Formula, System, Method, Remark, Result
O vacancy near the amorphous SiO2/amorphous InGaZnO4 interface (model 2), "2.1 Å into the amorphous InGaZnO4 from interface 2, total charge +1, reaction: H in the O vacancy → the vacancy + H on a nearby anion", HSE06, one path at one site in one model; an end point may not be fully relaxed; may include a change elsewhere in the stack; the path dips below its start; the reactants have a lower arrangement; not checked against measurements, ETS − EIS 0.95 eV
a Si dangling bond (backed by three O) near the interface of SiO2 on Si(001) (model 3), "3.6 Å into the amorphous SiO2 from interface 2, total charge 0, reaction: Si• + HCl → Si-Cl + H", RPBE, "one path at one site in one model; the released atom ends up bonded, not free; not checked against measurements", ETS − EIS 0.44 eV
Si dangling bond (three C back bonds) near the interface of SiO2 with the polar faces of 4H-SiC, "0.8 Å into the 4H-SiC from interface 1, the Si face, (0001), of 4H-SiC against SiO2, total charge 0, reaction: Si-Cl + H2O → Si-OH + HCl", HSE06, one path at one site in one model; an end point may not be fully relaxed; not checked against measurements, "ETS − EIS 1.69 eV; Ea,rev 1.92 eV; reaction energy -0.23 eV"
trivalent silicon defect (neighbors: 2 Ge + 1 O) near the interface of Si-lattice-matched strained Si0.75Ge0.25(001) with a HfO2-on-SiO2 dielectric, "0.4 Å into the Si0.75Ge0.25 from interface 4, the lower (001) face of Si0.75Ge0.25 against SiO2, total charge 0, reaction: among the atoms of Si-H + HCl, a step that breaks Si-H, O-H and Hf-Cl and forms Si-Cl and H-H", r2SCAN, one path at one site in one model; a more direct path may be much lower; not checked against measurements, ETS − EIS 2.08 eV